| Formula | Symmetry | Theory | Theoretical smallest direct gap [eV] |
|---|---|---|---|
| NaScSe2 | P-3m1 | DFT (PBEsol) | 1.793 |
| B2GaAl2N5 | I-4m2 | TM | 3.088 |